DFT results

Crystal & Space group & Case & Theory & Remark & Result \\
\hline
m-ZrO$_{2}$ & - & F interstitial defect neighboring La on the Zr site, charge-state-specific ground-state geometry & DD-r²SCAN & not checked against measurements & charge-state -2 relaxation volume, Fermi level pinned to the valence band edge 18.3 Å³; defect relaxation volume in charge state -2 at E$_{F}$ = E$_{CBM}$ 17.7 Å³; ∂E^f/∂ε$_{biax}$, (001) plane, tensile ε > 0, q = -2, E$_{F}$ = VBM -237 meV/%; strain derivative of the defect formation energy under uniaxial tension along [100], charge state -2, Fermi level at the VBM -130 meV/% \\
NbN & P-6m2 & Sn migration by the vacancy mechanism, on Nb's site, paired with a vacancy of Nb & RPBE on r²SCAN geometries & not checked against measurements & vacancy–solute binding energy, positive for attraction 0.38 eV \\